Simulation summary

| formula | space group | functional | remark | net spin moment [Bohr magnetons per atom] | measured |
|---|---|---|---|---|---|
| BaSbSe2S | P21/c | vdW-DF-cx | - | 0.00 | - |
| O6SiSnZr | Cm, no. 8 | r2SCAN+rVV10 | - | 0.00 | - |
| Ni5Zn | P63/mcm, no. 193 | r2SCAN meta-GGA | - | 0.45 | - |
| α-iron(III) oxide | - | r2SCAN+U+rVV10 | - | 0.00 | saturation moment per atom = 0.002 μB (α (hematite), in a saturating field, along perpendicular to [111], weak ferromagnetic moment of canted antiferromagnet) |
| At3O4P | Pbcn, no. 60 | r2SCAN+rVV10 | - | 0.00 | - |
| HfTi2Cr3Ge3 | Pnma | r2SCAN meta-GGA | - | 0.00 | - |
| Co5Cu2O8 | P2/m, no. 10 | r2SCAN+U | - | 0.00 | - |
| Fe3MnO12Y4 | Pc, no. 7 | r2SCAN meta-GGA | - | 0.00 | - |
| Fe4HfP2 | P42/mnm, no. 136 | r2SCAN meta-GGA | - | 1.31 | - |
| AlFeMn | I4mm, no. 107 | r2SCAN meta-GGA | - | 1.93 | - |
| C3CuTa2Zr2 | P63/mmc, no. 194 | r2SCAN meta-GGA | - | 0.00 | - |
| Co5Pd3 | P4/mmm, no. 123 | r2SCAN meta-GGA | the magnetic order is undecided | 1.33 | - |